Calculated properties

Calculations on BaLaMn2Se5 (P4/mmm) with r2SCAN+rVV10 yield an absorption cross section per particle volume (C_abs/V) for a small sphere immersed in water, 400 to 700 nm of 7.3 μm²/μm³ and an absorption cross section per particle volume (C_abs/V) for a small sphere immersed in water, 700 to 1350 nm of 4.5 μm²/μm³.